When a Zn atom (with a share of the trapped electrons; neighbours O at 1.89, 2.04 and 2.07 Å; nearest metal In at 2.56 Å; 2.62 Å from the defect) at interstitial H (charge -1; as a hydroxyl; nearest metals Zn at 2.6 Å, Zn at 2.7 Å, In at 2.7 Å, Ga at 3.0 Å and Zn at 3.2 Å) in amorphous oxide with a metal composition of In:Ga:Zn = 2:1:2 is calculated with r²SCAN (remark: not checked against measurements; a learned potential made the glass; it may ionize in a larger cell; metals trap two of the electrons, and in HSE06 such forms are almost never as stable as charge +1; includes a lasting rearrangement of the glass; without the cell's charged background, about 0.2 eV higher per unit of positive charge; with the core hole its sign may differ), the Zn 1s binding energy shift in the initial-state approximation, relative to the Zn mean in the pristine film is 0.83 eV and the initial-state zinc 1s core-electron binding energy minus that of the same atom without the defect is 0.81 eV.

When a Zn atom (bonded to 4 O; 3.31 Å from the defect) at an O vacancy with one H 3.1 Å away (charge -1; as H on metal; the missing O was bonded to 1 In, 1 Ga and 2 Zn; the metals nearest to the vacant site are In at 1.7 Å, In at 2.1 Å, Zn at 2.2 Å, Ga at 2.7 Å and Zn at 3.2 Å) in amorphous oxide with a metal composition of In:Ga:Zn = 1:1:2 is calculated with r²SCAN (remark: not checked against measurements; a learned potential made the glass; metals trap two of the electrons, and in HSE06 such forms are almost never as stable as charge +1; includes a lasting rearrangement of the glass; without the cell's charged background, about 0.2 eV higher per unit of positive charge; with the core hole its sign may differ), the Zn 1s binding energy shift in the initial-state approximation, relative to the Zn mean in the pristine film is -0.33 eV and the initial-state zinc 1s core-electron binding energy minus that of the same atom without the defect is 0.01 eV.

When a Zn atom (bonded to 4 O; 3.72 Å from the defect) at an O vacancy holding two H (charge 0; as two H on metals; the missing O was bonded to 4 Zn; nearest metals Zn at 1.6 Å, Zn at 2.1 Å, Zn at 2.1 Å, Zn at 2.7 Å and Zn at 3.5 Å) in amorphous Ga-Zn mixed oxide with a molar Ga-to-Zn ratio of 1:5 is calculated with r²SCAN (remark: not checked against measurements; a learned potential made the glass; includes a lasting rearrangement of the glass; with the core hole its sign may differ), the Zn 1s binding energy shift in the initial-state approximation, relative to the Zn mean in the pristine film is 0.40 eV and the initial-state zinc 1s core-electron binding energy minus that of the same atom without the defect is 0.11 eV.

We ran r²SCAN on a Zn atom (bonded to 4 O; 3.40 Å from the defect) at an O vacancy (charge +2; the missing O was bonded to 2 In and 2 Zn; nearest metals In at 2.4 Å, In at 2.5 Å, Zn at 2.6 Å, Zn at 2.6 Å and Zn at 3.4 Å) in amorphous In-Zn mixed oxide with a molar In-to-Zn ratio of 1:5 (remark: not checked against measurements; a learned potential made the glass; without the cell's charged background, about 0.2 eV higher per unit of positive charge; with the core hole its sign may differ) and found that its Zn 1s binding energy shift in the initial-state approximation, relative to the Zn mean in the pristine film is 0.04 eV and its initial-state zinc 1s core-electron binding energy minus that of the same atom without the defect is -0.05 eV.

We ran r²SCAN on a Zn atom (bonded to 4 O; 3.85 Å from the defect) at an O vacancy holding one H (charge +1; as H on metal; the missing O was bonded to 1 In and 3 Zn; nearest metals Zn at 1.7 Å, In at 1.9 Å, Zn at 2.2 Å, Zn at 2.7 Å and In at 3.3 Å) in amorphous In-Zn oxide (In:Zn = 1:2) (remark: not checked against measurements; a learned potential made the glass; without the cell's charged background, about 0.2 eV higher per unit of positive charge; with the core hole its sign may differ) and found that its Zn 1s binding energy shift in the initial-state approximation, relative to the Zn mean in the pristine film is -0.20 eV and its initial-state zinc 1s core-electron binding energy minus that of the same atom without the defect is 0.08 eV.

When a Zn atom (bonded to 5 O; 2.74 Å from the defect) at interstitial H (charge -1; as a hydroxyl; nearest metals Zn at 2.2 Å, In at 2.4 Å, In at 2.6 Å, Zn at 2.7 Å and Zn at 2.8 Å) in amorphous oxide with a metal composition of In:Ga:Zn = 2:1:3 is calculated with r²SCAN (remark: not checked against measurements; a learned potential made the glass; it may ionize in a larger cell; metals trap two of the electrons, and in HSE06 such forms are almost never as stable as charge +1; without the cell's charged background, about 0.2 eV higher per unit of positive charge; with the core hole its sign may differ), the Zn 1s binding energy shift in the initial-state approximation, relative to the Zn mean in the pristine film is -0.06 eV and the initial-state zinc 1s core-electron binding energy minus that of the same atom without the defect is 0.18 eV.

We ran r²SCAN on a Zn atom (bonded to 3 O and 1 H; to 4 O without the defect; 1.68 Å from the defect) at an O vacancy holding one H (charge +1; as H on metal; the missing O was bonded to 1 In, 1 Ga and 2 Zn; nearest metals Zn at 1.9 Å, Zn at 2.0 Å, Ga at 2.4 Å, In at 2.4 Å and Zn at 2.9 Å) in amorphous oxide with a metal composition of In:Ga:Zn = 1:3:6 (remark: not checked against measurements; a learned potential made the glass; without the cell's charged background, about 0.2 eV higher per unit of positive charge; with the core hole its sign may differ) and found that its Zn 1s binding energy shift in the initial-state approximation, relative to the Zn mean in the pristine film is 0.65 eV and its initial-state zinc 1s core-electron binding energy minus that of the same atom without the defect is 0.49 eV.

We ran r²SCAN on a Zn atom (neighbours O at 1.88, 1.93 and 1.99 Å; H at 1.65 Å; nearest metal Ga at 2.88 Å; 1.65 Å from the defect) at an O vacancy holding one H (charge +1; as H on metal; the missing O was bonded to 1 Ga and 2 Zn; nearest metals Zn at 2.0 Å, Ga at 2.1 Å, Zn at 2.3 Å, Ga at 2.9 Å and Ga at 3.2 Å) in amorphous Ga-Zn oxide (Ga:Zn = 1:1) (remark: not checked against measurements; a learned potential made the glass; without the cell's charged background, about 0.2 eV higher per unit of positive charge; with the core hole its sign may differ) and found that its Zn 1s binding energy shift in the initial-state approximation, relative to the Zn mean in the pristine film is 0.66 eV and its initial-state zinc 1s core-electron binding energy minus that of the same atom without the defect is 0.63 eV.

When a Zn atom (bonded to 5 O; to 4 O without the defect; 2.39 Å from the defect) at interstitial H (charge -1; as a hydroxyl; nearest metals Zn at 2.3 Å, Zn at 2.4 Å, In at 2.5 Å, Zn at 2.7 Å and Ga at 2.8 Å) in amorphous In-Ga-Zn oxide (In:Ga:Zn = 5:1:3) is calculated with r²SCAN (remark: not checked against measurements; a learned potential made the glass; the structure isn't a minimum in HSE06; it may ionize in a larger cell; metals trap two of the electrons, and in HSE06 such forms are almost never as stable as charge +1; includes a lasting rearrangement of the glass; without the cell's charged background, about 0.2 eV higher per unit of positive charge; with the core hole its sign may differ), the Zn 1s binding energy shift in the initial-state approximation, relative to the Zn mean in the pristine film is -0.05 eV and the initial-state zinc 1s core-electron binding energy minus that of the same atom without the defect is -0.22 eV.

When a Zn atom (bonded to 5 O; to 4 O without the defect; 2.80 Å from the defect) at interstitial H (charge -1; as a hydroxyl; nearest metals Zn at 2.5 Å, Zn at 2.6 Å, In at 2.7 Å, In at 2.7 Å and In at 2.8 Å) in amorphous In-Zn mixed oxide with a molar In-to-Zn ratio of 5:1 is calculated with r²SCAN (remark: not checked against measurements; a learned potential made the glass; it may ionize in a larger cell; metals trap two of the electrons, and in HSE06 such forms are almost never as stable as charge +1; without the cell's charged background, about 0.2 eV higher per unit of positive charge; with the core hole its sign may differ), the Zn 1s binding energy shift in the initial-state approximation, relative to the Zn mean in the pristine film is -0.23 eV and the initial-state zinc 1s core-electron binding energy minus that of the same atom without the defect is -0.11 eV.

We ran r²SCAN on a Zn atom (bonded to 4 O; 3.16 Å from the defect) at interstitial H (charge -1; as H on metal; nearest metals In at 1.9 Å, In at 2.0 Å, Zn at 2.9 Å, In at 3.1 Å and In at 3.1 Å) in amorphous In-Zn mixed oxide with a molar In-to-Zn ratio of 2:1 (remark: not checked against measurements; a learned potential made the glass; usually not the lowest form at this charge; without the cell's charged background, about 0.2 eV higher per unit of positive charge; with the core hole its sign may differ) and found that its Zn 1s binding energy shift in the initial-state approximation, relative to the Zn mean in the pristine film is -0.07 eV and its initial-state zinc 1s core-electron binding energy minus that of the same atom without the defect is -0.19 eV.

We ran r²SCAN on a Zn atom (bonded to 5 O; 2.53 Å from the defect) at interstitial H (charge +1; as a hydroxyl; nearest metals Ga at 2.3 Å, Zn at 2.4 Å, Zn at 2.5 Å, Zn at 2.5 Å and Ga at 2.9 Å) in low-density non-crystalline InGaZnO<sub>4</sub> (mass density 5.53 g/cm³) (remark: not checked against measurements; a learned potential made the glass; without the cell's charged background, about 0.2 eV higher per unit of positive charge; with the core hole its sign may differ) and found that its Zn 1s binding energy shift in the initial-state approximation, relative to the Zn mean in the pristine film is -0.09 eV and its initial-state zinc 1s core-electron binding energy minus that of the same atom without the defect is -0.22 eV.

When a Zn atom (bonded to 5 O; 3.86 Å from the defect) at an O vacancy holding one H (charge -1; as H on metal; the missing O was bonded to 3 Ga; nearest metals Ga at 1.5 Å, Ga at 1.9 Å, Ga at 2.0 Å, Zn at 2.5 Å and Zn at 3.4 Å) in amorphous Ga-Zn mixed oxide with a molar Ga-to-Zn ratio of 1:2 is calculated with r²SCAN (remark: not checked against measurements; a learned potential made the glass; it may ionize in a larger cell; metals trap two of the electrons, and in HSE06 such forms are almost never as stable as charge +1; without the cell's charged background, about 0.2 eV higher per unit of positive charge; with the core hole its sign may differ), the Zn 1s binding energy shift in the initial-state approximation, relative to the Zn mean in the pristine film is -0.43 eV and the initial-state zinc 1s core-electron binding energy minus that of the same atom without the defect is -0.31 eV.

When a Zn atom (with a share of the trapped electrons; neighbours O at 1.93, 2.03 and 2.07 Å; nearest metal Ga at 2.48 Å; 1.55 Å from the defect) at an O vacancy holding one H (charge -1; as H on metal; the missing O was bonded to 2 Ga and 2 Zn; nearest metals Zn at 1.6 Å, Ga at 1.8 Å, Ga at 2.1 Å, Zn at 2.2 Å and Ga at 3.2 Å) in amorphous Ga-Zn oxide (Ga:Zn = 5:1) is calculated with r²SCAN (remark: not checked against measurements; a learned potential made the glass; metals trap two of the electrons; without the cell's charged background, about 0.2 eV higher per unit of positive charge; with the core hole its sign may differ), the Zn 1s binding energy shift in the initial-state approximation, relative to the Zn mean in the pristine film is 0.29 eV and the initial-state zinc 1s core-electron binding energy minus that of the same atom without the defect is 0.60 eV.

When a Zn atom (bonded to 3 O; 3.89 Å from the defect) at an O vacancy holding two H (charge +2; as one H on metal and a hydroxyl; the missing O was bonded to 2 Ga and 1 Zn; nearest metals Ga at 1.8 Å, Ga at 1.9 Å, Zn at 3.2 Å, Ga at 3.4 Å and Ga at 3.5 Å) in amorphous Ga-Zn mixed oxide with a molar Ga-to-Zn ratio of 2:1 is calculated with r²SCAN (remark: not checked against measurements; a learned potential made the glass; without the cell's charged background, about 0.2 eV higher per unit of positive charge; with the core hole its sign may differ), the Zn 1s binding energy shift in the initial-state approximation, relative to the Zn mean in the pristine film is 0.45 eV and the initial-state zinc 1s core-electron binding energy minus that of the same atom without the defect is 0.11 eV.

When a Zn atom (bonded to 5 O; to 4 O without the defect; 3.92 Å from the defect) at an O vacancy with one H 2.4 Å away (charge -1; as H on metal; the missing O was bonded to 1 In and 3 Zn; the metals nearest to the vacant site are In at 1.7 Å, Zn at 1.8 Å, Zn at 2.0 Å, Zn at 2.3 Å and In at 3.3 Å) in amorphous In-Zn oxide (In:Zn = 1:3) is calculated with r²SCAN (remark: not checked against measurements; a learned potential made the glass; it may ionize in a larger cell; metals trap two of the electrons, and in HSE06 such forms are almost never as stable as charge +1; without the cell's charged background, about 0.2 eV higher per unit of positive charge; with the core hole its sign may differ), the Zn 1s binding energy shift in the initial-state approximation, relative to the Zn mean in the pristine film is -0.10 eV and the initial-state zinc 1s core-electron binding energy minus that of the same atom without the defect is 0.08 eV.

We ran r²SCAN on a Zn atom (bonded to 4 O; 3.37 Å from the defect) at an O vacancy (charge +2; the missing O was bonded to 2 In and 2 Zn; nearest metals Zn at 2.2 Å, Zn at 2.2 Å, Ga at 2.7 Å, In at 2.8 Å and In at 2.9 Å) in amorphous oxide with a metal composition of In:Ga:Zn = 1:1:4 (remark: not checked against measurements; a learned potential made the glass; without the cell's charged background, about 0.2 eV higher per unit of positive charge; with the core hole its sign may differ) and found that its Zn 1s binding energy shift in the initial-state approximation, relative to the Zn mean in the pristine film is 0.46 eV and its initial-state zinc 1s core-electron binding energy minus that of the same atom without the defect is 0.13 eV.

When a Zn atom (bonded to 4 O; 2.85 Å from the defect) at interstitial H (charge +1; as a hydroxyl; nearest metals Zn at 2.3 Å, Zn at 2.3 Å, Zn at 2.6 Å, Zn at 2.9 Å and In at 3.0 Å) in amorphous In-Zn mixed oxide with a molar In-to-Zn ratio of 1:1 is calculated with r²SCAN (remark: not checked against measurements; a learned potential made the glass; without the cell's charged background, about 0.2 eV higher per unit of positive charge; with the core hole its sign may differ), the Zn 1s binding energy shift in the initial-state approximation, relative to the Zn mean in the pristine film is 0.14 eV and the initial-state zinc 1s core-electron binding energy minus that of the same atom without the defect is 0.07 eV.

We ran r²SCAN on a Zn atom (neighbours O at 1.91, 1.96, 2.02 and 2.08 Å; nearest metal Ga at 2.80 Å) in amorphous oxide with a metal composition of In:Ga:Zn = 1:4:1 (melt-quench model no. 7, without defects) (remark: not checked against measurements; a learned potential made the glass) and found that its Zn 1s binding energy shift in the initial-state approximation, relative to the Zn mean in the pristine film is 0.28 eV.